With r2SCAN + a Boltzmann size-effect model, we obtain for BaAg5 (space group P6/mmm) ((10-10) top surface, current along [0001], single crystal with fully diffuse surfaces) (remark: not checked against measurements; its bulk resistivity comes from a calculation that missed its lab check) a thin-film resistivity at 295 K and 5 nm thickness of 18.3 μΩ·cm, a thin-film resistivity at 295 K and 10 nm thickness of 15.3 μΩ·cm and a thin-film resistivity at 295 K and 20 nm thickness of 13.9 μΩ·cm. With RPBE + a Boltzmann size-effect model, we obtain for C54 titanium digermanide (averaged over orientations, single crystal with fully diffuse surfaces, with a the shortest axis and c the longest) (remark: not checked against measurements; its bulk resistivity comes from a calculation that missed its lab check) a thin-film resistivity at 295 K and 5 nm thickness of 30.4 μΩ·cm, a thin-film resistivity at 295 K and 10 nm thickness of 23.3 μΩ·cm, a thin-film resistivity at 295 K and 20 nm thickness of 19.5 μΩ·cm and a thin-film resistivity at 295 K and 50 nm thickness of 17.3 μΩ·cm. With r2SCAN + SOC + a Boltzmann size-effect model, we obtain for LiPd2Sn (space group Fm-3m) (averaged over orientations, single crystal with fully diffuse surfaces) (remark: not checked against measurements; its bulk resistivity comes from a calculation that missed its lab check; the phonons aren't converged; the lattice has imaginary phonons at 295 K in one or more functionals) a thin-film resistivity at 295 K and 5 nm thickness of 17.8 μΩ·cm, a thin-film resistivity at 295 K and 10 nm thickness of 13.8 μΩ·cm, a thin-film resistivity at 295 K and 20 nm thickness of 11.5 μΩ·cm and a thin-film resistivity at 295 K and 50 nm thickness of 10.1 μΩ·cm. With r2SCAN + a Boltzmann size-effect model, we obtain for C54 TiSi2 (space group Fddd) ((101) top surface, current in that plane and perpendicular to [10-1], single crystal with fully diffuse surfaces, with a the shortest axis and c the longest) (remark: not checked against measurements; its bulk resistivity comes from a calculation that missed its lab check) a thin-film resistivity at 295 K and 5 nm thickness of 22.5 μΩ·cm, a thin-film resistivity at 295 K and 10 nm thickness of 16.8 μΩ·cm and a thin-film resistivity at 295 K and 20 nm thickness of 13.8 μΩ·cm. Calculations on NiAs-type nickel bismuthide (space group P63/mmc) ((10-10) top surface, current in that plane and perpendicular to [-12-10], single crystal with fully diffuse surfaces) with r2SCAN + a Boltzmann size-effect model (remark: not checked against measurements; its bulk resistivity comes from a calculation that missed its lab check) yield a thin-film resistivity at 295 K and 5 nm thickness of 23.8 μΩ·cm, a thin-film resistivity at 295 K and 10 nm thickness of 18.5 μΩ·cm and a thin-film resistivity at 295 K and 20 nm thickness of 15.3 μΩ·cm. With r2SCAN + a Boltzmann size-effect model, we obtain for SrAg5 (space group P6/mmm) (averaged over orientations, single crystal with fully diffuse surfaces) (remark: not checked against measurements; its bulk resistivity comes from a calculation that missed its lab check) a thin-film resistivity at 295 K and 5 nm thickness of 20.5 μΩ·cm, a thin-film resistivity at 295 K and 10 nm thickness of 14.7 μΩ·cm, a thin-film resistivity at 295 K and 20 nm thickness of 11.4 μΩ·cm and a thin-film resistivity at 295 K and 50 nm thickness of 9.41 μΩ·cm. Calculations on beta-tungsten monoboride (averaged over orientations, single crystal with fully diffuse surfaces) with r2SCAN + SOC + a Boltzmann size-effect model (remark: not checked against measurements; its bulk resistivity comes from a calculation that missed its lab check) yield a thin-film resistivity at 295 K and 5 nm thickness of 22.7 μΩ·cm, a thin-film resistivity at 295 K and 10 nm thickness of 18.8 μΩ·cm, a thin-film resistivity at 295 K and 20 nm thickness of 16.7 μΩ·cm and a thin-film resistivity at 295 K and 50 nm thickness of 15.6 μΩ·cm. Calculations on CaNi2Si (space group P63/mmc) ((10-10) top surface, current along [-12-10], single crystal with fully diffuse surfaces) with r2SCAN + a Boltzmann size-effect model (remark: not checked against measurements; its bulk resistivity comes from a calculation that missed its lab check) yield a thin-film resistivity at 295 K and 5 nm thickness of 16.5 μΩ·cm, a thin-film resistivity at 295 K and 10 nm thickness of 12.5 μΩ·cm and a thin-film resistivity at 295 K and 20 nm thickness of 10.3 μΩ·cm. With r2SCAN + a Boltzmann size-effect model, we obtain for LiCu2Si (space group Fm-3m) ((110) top surface, current in that plane and perpendicular to [1-10], single crystal with fully diffuse surfaces) (remark: not checked against measurements; its bulk resistivity comes from a calculation that missed its lab check) a thin-film resistivity at 295 K and 5 nm thickness of 12.4 μΩ·cm, a thin-film resistivity at 295 K and 10 nm thickness of 9.22 μΩ·cm and a thin-film resistivity at 295 K and 20 nm thickness of 7.39 μΩ·cm. With r2SCAN + a Boltzmann size-effect model, we obtain for Mg2Rh (space group I4/mmm) ((100) top surface, current along [010], single crystal with fully diffuse surfaces) (remark: not checked against measurements; its bulk resistivity comes from a calculation that missed its lab check) a thin-film resistivity at 295 K and 5 nm thickness of 27.7 μΩ·cm, a thin-film resistivity at 295 K and 10 nm thickness of 17.4 μΩ·cm and a thin-film resistivity at 295 K and 20 nm thickness of 12.0 μΩ·cm. Calculations on Li2PtIn (space group F-43m) (averaged over orientations, single crystal with fully diffuse surfaces) with PBEsol + a Boltzmann size-effect model (remark: not checked against measurements; its bulk resistivity comes from a calculation that missed its lab check) yield a thin-film resistivity at 295 K and 5 nm thickness of 17.4 μΩ·cm, a thin-film resistivity at 295 K and 10 nm thickness of 13.1 μΩ·cm, a thin-film resistivity at 295 K and 20 nm thickness of 10.8 μΩ·cm and a thin-film resistivity at 295 K and 50 nm thickness of 9.47 μΩ·cm. Calculations on δ-Pd2Al3 ((0001) top surface, current along [11-20], single crystal with fully diffuse surfaces) with r2SCAN + a Boltzmann size-effect model (remark: not checked against measurements; its bulk resistivity comes from a calculation that missed its lab check) yield a thin-film resistivity at 295 K and 5 nm thickness of 16.3 μΩ·cm, a thin-film resistivity at 295 K and 10 nm thickness of 11.2 μΩ·cm and a thin-film resistivity at 295 K and 20 nm thickness of 8.38 μΩ·cm. Calculations on CsCl-type MgRh (space group Pm-3m) ((111) top surface, current along [10-1], single crystal with fully diffuse surfaces) with r2SCAN + a Boltzmann size-effect model (remark: not checked against measurements; its bulk resistivity comes from a calculation that missed its lab check) yield a thin-film resistivity at 295 K and 5 nm thickness of 12.5 μΩ·cm, a thin-film resistivity at 295 K and 10 nm thickness of 8.53 μΩ·cm and a thin-film resistivity at 295 K and 20 nm thickness of 6.34 μΩ·cm. With r2SCAN + a Boltzmann size-effect model, we obtain for L12 TaIr3 (averaged over orientations, single crystal with fully diffuse surfaces) (remark: not checked against measurements; its bulk resistivity comes from a calculation that missed its lab check) a thin-film resistivity at 295 K and 5 nm thickness of 20.5 μΩ·cm, a thin-film resistivity at 295 K and 10 nm thickness of 14.6 μΩ·cm, a thin-film resistivity at 295 K and 20 nm thickness of 11.3 μΩ·cm and a thin-film resistivity at 295 K and 50 nm thickness of 9.14 μΩ·cm. With PBEsol + a Boltzmann size-effect model, we obtain for hcp osmium (averaged over orientations, single crystal with fully diffuse surfaces) a thin-film resistivity at 295 K and 5 nm thickness of 12.6 μΩ·cm, a thin-film resistivity at 295 K and 10 nm thickness of 9.78 μΩ·cm, a thin-film resistivity at 295 K and 20 nm thickness of 8.30 μΩ·cm and a thin-film resistivity at 295 K and 50 nm thickness of 7.45 μΩ·cm. Calculations on Ta3B2 (space group P4/mbm) ((100) top surface, current in that plane and perpendicular to [001], single crystal with fully diffuse surfaces) with r2SCAN + a Boltzmann size-effect model (remark: not checked against measurements; its bulk resistivity comes from a calculation that missed its lab check) yield a thin-film resistivity at 295 K and 5 nm thickness of 27.8 μΩ·cm, a thin-film resistivity at 295 K and 10 nm thickness of 20.1 μΩ·cm and a thin-film resistivity at 295 K and 20 nm thickness of 15.6 μΩ·cm.